Calculated properties

At the r2SCAN level, a onefold-coordinated O dangling bond (one Ge neighbour) near the interface of GeO2 on Ge(001), model 2 (4.3 Å from interface 2 on the amorphous GeO2 side) (remark: one site in one model; shallow levels aren't counted) shows a stable charge state throughout the Ge band gap of -1 e.